First-principles data

AuSb2Xe2F12 [P-1] by r²SCAN+rVV10 -> absolute value of eQV_zz/h at the xenon nucleus 210 MHz, highest NQR transition frequency for Xe 105 MHz
Ca2Zn4AlSi3 [P-4m2] by DFT-r2SCAN -> absolute value of eQV_zz/h at the aluminum nucleus 11.0 MHz, highest NQR transition frequency for Al 3.31 MHz
Cu₃Sr₂O₄Br₂ [I4/mmm, no. 139] by r²SCAN+U -> absolute value of eQV_zz/h at the oxygen nucleus 4.85 MHz, highest NQR transition frequency for O 1.34 MHz, electric field gradient (EFG) Vzz at bromine nuclei 2.40 ×10²¹ V/m², ηQ(Br) 0.00, absolute value of eQV_zz/h at the bromine nucleus 17.9 MHz, highest NQR transition frequency for Br 8.95 MHz
GaPdTa [I4mm, no. 107] by DFT-r2SCAN -> absolute value of eQV_zz/h at the palladium nucleus 10.5 MHz, highest NQR transition frequency for Pd 3.14 MHz, electric field gradient (EFG) Vzz at gallium nuclei -3.88 ×10²¹ V/m², ηQ(Ga) 0.00, absolute value of eQV_zz/h at the gallium nucleus 16.0 MHz, highest NQR transition frequency for Ga 8.02 MHz
HgCu₂GeTe₂Se₂ [C2, no. 5] by r²SCAN+rVV10 -> absolute value of eQV_zz/h at the germanium nucleus 6.32 MHz, highest NQR transition frequency for Ge 1.05 MHz, electric field gradient (EFG) Vzz at tellurium nuclei 40.9 ×10²¹ V/m², ηQ(Te) 0.64, electric field gradient (EFG) Vzz at selenium nuclei 25.0 ×10²¹ V/m², ηQ(Se) 0.50
InNiLa [C2/m, no. 12] by DFT-r2SCAN -> absolute value of eQV_zz/h at the nickel nucleus 39.8 MHz, highest NQR transition frequency for Ni 20.1 MHz, electric field gradient (EFG) Vzz at indium nuclei -8.99 ×10²¹ V/m², ηQ(In) 0.94, absolute value of eQV_zz/h at the indium nucleus 168 MHz, highest NQR transition frequency for In 25.9 MHz
Ag₅IO₆ [R3̄c, no. 167] by DFT-r2SCAN -> absolute value of eQV_zz/h at the oxygen nucleus 8.28 MHz, highest NQR transition frequency for O 2.40 MHz
BaNiAuGa2 [P4/nmm] by DFT-r2SCAN -> absolute value of eQV_zz/h at the nickel nucleus 6.40 MHz, highest NQR transition frequency for Ni 3.20 MHz